First-principles data

| Crystal | System | Method | Remark | Energy of reaction per H for incorporation of H from H₂ gas into the vacancy, q = 0 before and +1 after filling, E_F at CBM (negative = exothermic) [eV] | Energy of reaction per H for incorporation of H from H₂ gas into the vacancy, q = +2 before and +1 after filling, E_F at CBM (negative = exothermic) [eV] |
|---|---|---|---|---|---|
| O vacancy occupied by a single H atom in amorphous In-Sn-Zn-O (In:Sn:Zn = 1:1:1) | per-site values, averaged | r2SCAN meta-GGA | a learned potential made the glass; not checked against measurements | -0.61 | -0.08 |